Within r²SCAN on HSE06 geometries, the As$_{N}$–Li$_{Ga}$ complex in wurtzite gallium(III) nitride (charge +1, spin 1/2, about C1 symmetry, nucleus: Ga with 4 N at 1.91 to 2.26 Å and 1 Li at 2.51 Å, 4.02 Å from the atom with the most spin) (remark: a lower, rearranged state exists; the isotropic part lacks core polarization; in a test radical the isotropic part was over 25% off the all-electron value) is found to have an isotropic ⁶⁹Ga hyperfine coupling a of 21.8 MHz and an axial ⁶⁹Ga hyperfine coupling b (A∥ = a + 2b) of 2.58 MHz.